Formula & Case & Theory & Remark & Result \\
\hline
gas-phase reaction V(NEt2)4 → VH(NEt2)3 + EtN=CHMe & - & PBE0-D3(BJ) & not checked against measurements & reaction enthalpy at 298 K 186.1 kJ/mol; ΔrS(298 K, 1 bar) 206 J/(mol K) \\
the gas-phase ligand exchange Al(CH3)2Cl + SiH3N(CH3)2 → Al(N(CH3)2)(CH3)2 + SiH3Cl & - & CCSD(T)//ωB97X-D3(BJ) & not checked against measurements & enthalpy of reaction at 298 K 32.7 kJ/mol \\
gas-phase ligand exchange Rh(hfac)(CO)2 + AlH3 → RhH(CO)2 + AlH2(hfac) & hfac: hexafluoroacetylacetonate & PW6B95-D3(BJ)//ωB97X-D3(BJ) & not checked against measurements & enthalpy of reaction at 298 K -88.6 kJ/mol \\
gas-phase reaction CH3N(CH3)CHCH2 → HN(CH3)2 + C2H2 & - & RPBE//PBE0-D3(BJ) & not checked against measurements & reaction enthalpy at 298 K 150.2 kJ/mol \\
gas-phase ligand exchange MoH2Cp2 + Al(C2H5)3 → MoH(C2H5)Cp2 + AlH(C2H5)2 & - & PBE0-D3(BJ)//ωB97X-D3(BJ) & not checked against measurements & enthalpy of reaction at 298 K 70.9 kJ/mol \\
silyl-transfer reaction IrCl(CO)3 + SiH4 → Ir(SiH3)(CO)3 + HCl in the gas phase & - & r²SCAN-D4//ωB97X-D3(BJ) & not checked against measurements & enthalpy of reaction at 298 K 32.0 kJ/mol \\
gas-phase reaction SiF(CH3)3 → SiF(CH2)(CH3) + CH4 & - & rev-vdW-DF2//PBE0-D3(BJ) & not checked against measurements & reaction enthalpy at 298 K 220.1 kJ/mol \\
the gas-phase reaction SnH3(OiPr) → SnH3(OH) + propene & - & ωB97M-V//PBE0-D3(BJ) & not checked against measurements & reaction enthalpy at 298 K 59.3 kJ/mol; ΔrG (298 K, 1 bar) 8 kJ/mol; ΔrG (500 K, 1 bar) -28 kJ/mol; ΔrG (700 K, 1 bar) -64 kJ/mol \\